According to our DFT code (r2SCAN), CuAlO₂ doped to 10^17.5 cm⁻³ with magnesium and prepared at a growth temperature of 890 °C, a copper share of 1 and an anion share of 0.8 (remark: in holes, at the solubility limit) has a log10 of the doping limit per cm³ of 20.63.
According to VASP (PBEsol with hybrid band edges), Be-doped BAs (10^19.2 cm⁻³) grown at 900 °C with an anion share of 0.5 (remark: in holes, at the solubility limit) has a log10 of the doping limit per cm³ of 19.22.